Compound & Symmetry & Case & experimental value & Method & Remark & Result \\
\hline
tetragonal CaPd$_2$As$_2$ & I4/mmm, tetragonal & - & - & MACE-MPA-0 (machine-learned potential) & - & volume 19 Å³ per atom \\
L12 Mg$_3$In & Pm$\bar{3}$m, cubic & - & - & SG4 & - & volume 22 Å³ per atom \\
Sr4ZrPb3O12 & P-1 & +1.6% biaxial strain in the (010) plane & - & PBEsol & - & volume 15 Å³ per atom \\
monoclinic ordered MgSe$_{0.125}$S$_{0.125}$Te$_{0.75}$ & Pm, monoclinic & - & - & PBEsol & - & volume 31 Å³ per atom \\
monoclinic AlBiO$_3$ & C2/m, monoclinic & +2% biaxial strain in the (001) plane, other dimensions held & - & PBEsol & - & lowest optical phonon at the zone centre (negative if imaginary) 66.82 cm⁻¹ \\
trigonal ordered Sr$_{0.5}$Ca$_{0.5}$AuZn & P$\bar{3}$m1, trigonal & - & - & LDA & doubtful: it includes the strain energy of another functional's geometry & formation energy -0.6 eV per atom \\
tetragonal ordered ZnS$_{0.25}$Se$_{0.5}$Te$_{0.25}$ & I$\bar{4}$2m, tetragonal & -3% uniaxial strain along [001] & - & HSE06 & - & volume 23 Å³ per atom \\
Na2LiRhCl6 & R3 & -0.8% uniaxial strain along [0001] & - & r²SCAN+rVV10+SOC & - & energy relative to the unstrained cell 0.095 meV/atom; uniaxial stress, positive in tension -0.170 GPa \\
triclinic BeZnGe$_2$P$_2$As$_2$ & P1, triclinic & - & - & PBEsol & - & formation energy -0.2 eV per atom \\
orthorhombic Mg$_3$Pd$_3$Zn$_2$ & Immm, orthorhombic & - & - & r2SCAN & - & lattice constant a 3.539 Å; lattice constant b 4.109 Å; lattice constant c 16.89 Å; density 7.070 g/cm³; mean distance to the nearest neighbour 2.675 Å; mean distance from Mg to its 12 nearest neighbours 2.816 Å \\
Ag2Li2SrP2 & R-3m & - & - & PBEsol+D3(BJ) & doubtful: the gap is so narrow that the bands may be inverted & hole mass (harmonic mean over directions) 0.198 m_e \\
trigonal KLaGeF$_6$ & P3, trigonal & - & - & HSE06 & - & volume 16 Å³ per atom \\
SrCa2NSb & P4/mmm & - & - & mBEEF & - & formation energy -1.1 eV per atom \\
monoclinic GeZr$_2$O$_6$ & Cm, monoclinic & - & - & PBEsol & without LO-TO splitting & highest zone-center phonon 769 cm⁻¹ \\
SrBi2O4 & C2/m & - & - & PET-MAD-S 1.6+D3(BJ) (machine-learned potential) & without LO-TO splitting & highest zone-center phonon 679 cm⁻¹ \\
rutile SnO$_2$ & P4$_2$/mnm, tetragonal & - & electron mobility 240 cm²/(V s) (rutile, single crystal, 300 K, Hall mobility), electron mobility 260 cm²/(V s), electron mobility 260 cm²/(V s) (approximate) & PBEsol on HSE06 bands + SOC & - & electron mobility at 300 K (mean over directions) 376.7 cm²/(V s); electron mobility at 300 K (in the basal plane) 324.2 cm²/(V s); electron mobility at 300 K (along c) 481.6 cm²/(V s) \\